{"formula": "a 3-atom Ti cluster on monolayer MoSe2", "case": "lowest flat-lying form", "xc": "r²SCAN+rVV10", "minimum Ti-Ti interatomic distance in the cluster [Å]": 2.65, "shortest distance to a surface Se atom [Å]": 2.38, "sum of the Bader charges of the cluster atoms [e]": 2.47, "net spin magnetization of the cluster by Hirshfeld partitioning [μB]": 0.0, "adhesion energy relative to the free cluster frozen in its supported geometry (positive = bound) [eV]": 5.62}